A surface Zn atom (bonded to 3 O, and to Cl of the adsorbate; 1.3 Å below the adsorbate-free surface's top heavy atom) beside reacted SiHCl3 (split into Cl2HSi (on O) and Cl (on Zn)) on hydroxyl-terminated wurtzite ZnO(0001) with bridging OH at a surface density of 5.6 nm⁻² (adsorbed at an areal density of 0.92/nm²) was studied in PBEsol ΔSCF on r2SCAN+rVV10 geometries (remark: its lab check passed, but had no case like this; the slab has an unscreened polarization field; the slab's own field lowers the top's lines by roughly 0.2 eV against the substrate's; its calibration, in a metal, may not carry over; other products may be lower), where its Zn 2p3/2 BE (vs. E_vac of the adsorbate-free surface, one-point calibration to experiment) equals 1024.11 eV.